Calculated properties

1. rearranged form of amorphous Al2O3 with F, one impact of a neutral 25 eV Ar atom, incident along the normal, on a line that passes 0.41 Å from Al 1.6 Å below the top and 1.94 Å from O 0.8 Å below the top, slab at 0 K, depths below the host's highest atom, negative above it: r2SCAN molecular dynamics (remark: one trajectory, not a mean; a learned potential made the glass) kinetic energy of the target slab 55.7 fs into the simulation 11.29 eV, kinetic energy of the target slab 80.2 fs into the simulation 9.49 eV, kinetic energy of the target slab 103.1 fs into the simulation 7.58 eV, kinetic energy of the target slab 126.6 fs into the simulation 8.11 eV, kinetic energy of the target slab 174.5 fs into the simulation 7.90 eV, kinetic energy of the target slab 198.5 fs into the simulation 7.97 eV
2. the gas-phase ion-pair formation e⁻ + YCl3(SMe2) → YCl3⁻ + Me2S⁺ + e⁻: CCSD(T)//ωB97X-D3(BJ) (remark: not checked against measurements) E_th (thermochemical, 0 K) 8.38 eV
3. CdS (F-43m), in tension along [111], other stresses relaxed: DFT-r2SCAN dilatation at 15% applied strain in tension 7.2 %, dilatation at 16.7% applied strain in tension 8.7 %, dilatation at 17.5% applied strain in tension 9.7 %, dilatation at 18.1% applied strain in tension 10.5 %, dilatation at 18.8% applied strain in tension 11.4 %, dilatation at 20% applied strain in tension 13.9 %
4. O vacancy near the interface of monoclinic ZrO₂ with its (001) face on amorphous SiO₂, 2.6 Å from interface 2 on the m-ZrO₂ side, 4-fold Zr-coordinated site: HISS (remark: one site in one model; shallow levels aren't counted) stable charge state (E_F at VBM of monoclinic ZrO₂) 2 e, equilibrium charge state q for E_F at the monoclinic ZrO₂ CBM 0.00 e
5. MgO (Fm-3m), N on O's site next to a vacancy of Mg, charge -1, spin 1, about C2v symmetry, nucleus: N with 5 Mg at 2.19 to 2.24 Å, part of the defect and with the most spin: r2SCAN on HSE06 geometries quadrupolar coupling constant C_Q for nitrogen-14 -7.03 MHz, integrated spin magnetization in the atom's Voronoi volume 1.569 electrons
6. (0001) surface of AlN with three fluorine atoms for every four outermost aluminum atoms, C atom (in C2H5; bonded to 2 H and C, and to Al of the surface) of reacted ZnEt2 (split into C2H5Zn (on F) and C2H5 (on Al)), adsorption density 1.00 nm⁻²: HSE06 ΔSCF on r2SCAN+rVV10 geometries (remark: not checked against measurements; the slab has an unscreened polarization field; other products may be lower) core-level C 1s binding-energy shift relative to C bonded to 2 H, C and Zn in gaseous ZnEt2 -0.47 eV
7. reaction Ru(CH2CHCHCH2)(PhEt)(g) + 8 N2O(g) → Ru(s) + PhEt(g) + 4 CO2(g) + 3 H2(g) + 8 N2(g), PhEt: ethylbenzene: r2SCAN+rVV10//rev-vdW-DF2 (remark: this method missed its lab check, putting depositions too far uphill) ΔE_el for the reaction -19.91 eV, ΔG at 200 °C with each gas at 1 bar -25.51 eV, ΔG at 300 °C with each gas at 1 bar -26.50 eV, ΔG at 400 °C with each gas at 1 bar -27.51 eV
8. amorphous In-Ga-Zn-O (In:Ga:Zn = 2:1:2), O atom (bonded to 1 In and 3 Zn at 1.96 to 2.19 Å), pristine structure from quench run 5: DFT-r2SCAN (remark: such values missed their lab check; a learned potential made the glass) C_Q(¹⁷O) -3.11 MHz, electric field gradient asymmetry parameter 0.21
9. elementary step Hf(NH₃)F₃* → Hf(NH₃)F₂* + F* at the Hf/N-terminated (100) surface of HfN: optB88-vdW//rev-vdW-DF2 (remark: the same calculation in rev-vdW-DF2 missed its lab check) activation energy from the adsorbed reactant 0.67 eV
10. the aqueous cleavage of the Si-N bond of SiF3-NHSiH3 (a cluster model of silicon nitride) by H3PO4, 2 further explicit waters, etchant at 1 mol/L, associative path: PBE0-D3(BJ)/SMD//B3LYP-D4 (remark: this method missed its lab check; rough, as its top isn't a saddle; ωB97M-V's Si-N barriers are far below those from measured etch rates) maximum Gibbs energy rise from the reactants or any on- or off-path minimum to a later transition state at 25 °C 41.6 kJ/mol, per-bond log10 TST rate (rate in s⁻¹) for 1 M etchant at T = 25 °C 5.5
11. single Mg adatom on α-cristobalite SiO2(101) with 2.4 OSiMe3 and 2.4 OH per nm², unreacted with the surface: HSE06+D3(BJ)//r2SCAN+rVV10 (remark: the same calculation in r2SCAN+rVV10 missed its lab check; an atom lies within the surface) energy gain on adsorption of an isolated atom, E(slab) + E(free atom) − E(adatom/slab) 0.45 eV
12. V_N–O pair near the Si₃N₄/Al₀.₂₅Ga₀.₇₅N heterointerface on the polar faces, N-face (000-1) Al₀.₂₅Ga₀.₇₅N/a-Si₃N₄ interface 2, 1.4 Å into the Si₃N₄: DFT-HSE06 (remark: one site in one model; one charge is only metastable; this method missed its lab check) (+1/0) charge transition level above the VBM of Al₀.₂₅Ga₀.₇₅N 3.91 eV